First-principles data

We ran PBEsol on CaAgGa4 (space group C2/m) and found that its volume is 19.3 A^3/atom.
We ran PBEsol on Pt substituting for Ni (site 3 of 4) in PdNi7 (space group P4/mmm) (3.57% Pt) and found that its near-Fermi-level density of states (DOS, window half-width ≈ 0.4 eV) is 1.503 states/eV per atom, its DOS spin polarization near EF is -61.69 %, its M_tot per cell is 18.39 Bohr magnetons and its max. atomic spin moment ms is 0.733 Bohr magnetons.
We ran revTPSS on a neutral Al vacancy (next to 8 Al, 1 Nb and 3 Ti) in TiNbAl6 (space group C2/m) (24-atom cell, from the pure elements) (remark: doubtful: it includes the strain energy of another functional's geometry) and found that its E_form is 2.96 eV.
When the (001) surface of ScPdSi (space group Pnma) (7.5 Å film) is calculated with r2SCAN, the workfunction is 3.43 eV.
When a (1 0 0)-oriented BiAgCsCl₆ surface (space group #5) (slab thickness = 10.7 Å) is calculated with r2SCAN (remark: doubtful: the cells may differ in a second way, such as a distortion that only some of them made, so their differences needn't come from the stated change), the workfunction is 6.32 eV.
When Cd incorporated on the Al sublattice (CdAl) in AlAgSe₂ (space group #84) (substituted fraction x = 1/8) is calculated with LDA (remark: doubtful: it includes the strain energy of another functional's geometry), the substitution energy is 2.22 eV.
When In₂Sb₄S₈ClF (space group #8) is calculated with SevenNet-0+D3(BJ) (machine-learned potential), the bulk modulus is 32 GPa.
We ran r2SCAN+D3(BJ) on SnTiS₂Se₂ (space group #156) and found that its lattice parameter a is 3.621 angstrom and its unit-cell edge length c is 24.12 angstrom.